With PBEsol on HSE06 geometries, we obtain for a complex of strontium on the hafnium site and scandium on the hafnium site in ordered Hf0.5Zr0.5O2 (Pc, #7) (polar orthorhombic phase, Hf and Zr in alternate (001) planes, charge 0, spin 1/2, about C1 symmetry, nucleus: Sr with 8 O at 2.32 to 3.12 Å, part of the defect, 2.32 Å from the atom with the most spin) (remark: a lower, rearranged state exists) a ⁸⁷Sr quadrupole coupling e²Qq/h of 52.5 MHz and a spin density integrated over the atom's Voronoi cell of 0.022 electrons.